DFT results

| Compound | Functional | Remark | Result |
|---|---|---|---|
| In–Si–Zn–O glass (35.2 at.% In, 2.4 at.% Si, 2.4 at.% Zn and 60 at.% O) | r2SCAN with HSE06's shift | a learned potential made the glass | n at 633 nm 2.105 |
| non-crystalline CoTaP (atomic ratio Co:Ta:P = 72:8:20) | r2SCAN | a learned potential made the glass | mass density (ρ) 9.230 g/cm^3; CN_avg 11.9; average bond length 2.511 Å; formation energy relative to the pure elements -0.155 eV atom⁻¹ |
| Sn24In8.6Zn3.2O64.2 glass | r2SCAN | a learned potential made the glass | total dielectric constant (electronic + ionic) 15.5 |
| GeTeSe glass (atomic ratio Ge:Te:Se = 22:64:14) | r2SCAN with HSE06's shift | a learned potential made the glass | n at 1550 nm 4.113 |
| Ta–Ti–Ge–Si–O glass (14 at.% Ta, 8.7 at.% Ti, 5.6 at.% Ge, 2.8 at.% Si and 69 at.% O) | r2SCAN with HSE06's shift | a learned potential made the glass | computed optical band gap (Tauc) 4.49 eV; n at 633 nm 2.045 |
| non-crystalline CoGaB (atomic ratio Co:Ga:B = 70:5:25) | r2SCAN | a learned potential made the glass | mass density (ρ) 8.197 g/cm^3; CN_avg 12.0; average bond length 2.379 Å; formation energy relative to the pure elements -0.00569 eV atom⁻¹ |
| Ta–Zr–O glass (17.4 at.% Ta, 13.1 at.% Zr and 69.6 at.% O) | r2SCAN+rVV10 | a learned potential made the glass | mass density (ρ) 6.982 g/cm^3; Young's modulus 118 GPa; average coordination number of the cations 6.08; average bond length 2.042 Å; formation energy relative to the pure elements -3.27 eV atom⁻¹ |
| Hf–Al–Ta–O glass (21.5 at.% Hf, 10.4 at.% Al, 2.8 at.% Ta and 65.4 at.% O) | r2SCAN | a learned potential made the glass | total dielectric constant (electronic + ionic) 15.1 |
| Si–Y–O–N glass (23.1 at.% Si, 14.8 at.% Y, 49.7 at.% O and 12.4 at.% N) | r2SCAN+rVV10 | a learned potential made the glass | mass density (ρ) 3.703 g/cm^3; Young's modulus 103 GPa; average coordination number of the cations 4.90; average bond length 1.998 Å; formation energy relative to the pure elements -2.90 eV atom⁻¹ |
| GaTeSe glass (atomic ratio Ga:Te:Se = 29:63:8) | r2SCAN+rVV10 | a learned potential made the glass | mass density (ρ) 5.321 g/cm^3; Young's modulus 24.8 GPa; CN_avg 2.92; average bond length 2.662 Å; formation energy relative to the pure elements -0.225 eV atom⁻¹ |
| amorphous Sn31In30Ga22W17 oxide | r2SCAN | a learned potential made the glass | total dielectric constant (electronic + ionic) 14.1 |
| Hf–Zr–Si–O glass (20.7 at.% Hf, 6.7 at.% Zr, 6 at.% Si and 66.7 at.% O) | r2SCAN with HSE06's shift | a learned potential made the glass | computed optical band gap (Tauc) 5.44 eV; n at 633 nm 2.000 |
| Ti–Ge–Hf–O glass (19.7 at.% Ti, 12 at.% Ge, 1.7 at.% Hf and 66.7 at.% O) | r2SCAN with HSE06's shift | a learned potential made the glass | computed optical band gap (Tauc) 4.29 eV; n at 633 nm 2.074 |
| Si–B–O–N glass (36.3 at.% Si, 3.2 at.% B, 27.3 at.% O and 33.3 at.% N) | r2SCAN with HSE06's shift | a learned potential made the glass | computed optical band gap (Tauc) 4.64 eV; n at 633 nm 1.761 |
| Hf–La–O glass (27.3 at.% Hf, 7.3 at.% La and 65.5 at.% O) | r2SCAN+rVV10 | a learned potential made the glass | mass density (ρ) 8.699 g/cm^3; Young's modulus 133 GPa; average coordination number of the cations 6.52; average bond length 2.201 Å; formation energy relative to the pure elements -3.76 eV atom⁻¹ |
| Si–B–Al–O–N glass (25.9 at.% Si, 8.9 at.% B, 2.2 at.% Al, 52.3 at.% O and 10.7 at.% N) | r2SCAN | a learned potential made the glass | total dielectric constant (electronic + ionic) 4.45 |
| amorphous Hf34Al33Zr33 oxide | r2SCAN with HSE06's shift | a learned potential made the glass | computed optical band gap (Tauc) 5.48 eV; n at 633 nm 2.015 |
| Hf–Y–O glass (23.9 at.% Hf, 11.3 at.% Y and 64.8 at.% O) | r2SCAN with HSE06's shift | a learned potential made the glass | computed optical band gap (Tauc) 5.43 eV; n at 633 nm 2.055 |
| amorphous Ta72Hf14Zr14 oxide | r2SCAN with HSE06's shift | a learned potential made the glass | computed optical band gap (Tauc) 4.71 eV; n at 633 nm 2.122 |
| Ta–Zn–Ti–W–O glass (13.3 at.% Ta, 7.8 at.% Zn, 7.5 at.% Ti, 3.9 at.% W and 67.6 at.% O) | r2SCAN with HSE06's shift | a learned potential made the glass | computed optical band gap (Tauc) 4.23 eV; n at 633 nm 2.114 |
| GeSbTeSe glass (atomic ratio Ge:Sb:Te:Se = 20:15:37:28) | r2SCAN | a learned potential made the glass | total dielectric constant (electronic + ionic) 22.1 |
| GaGeSiSe glass (atomic ratio Ga:Ge:Si:Se = 20:14:12:54) | r2SCAN with HSE06's shift | a learned potential made the glass | n at 1550 nm 2.767 |
| amorphous Ge33Nb26Ti22Te19 oxide | r2SCAN with HSE06's shift | a learned potential made the glass | computed optical band gap (Tauc) 4.09 eV; n at 633 nm 2.081 |
| GeTeS glass (atomic ratio Ge:Te:S = 42:28:30) | r2SCAN | a learned potential made the glass | total dielectric constant (electronic + ionic) 17.5 |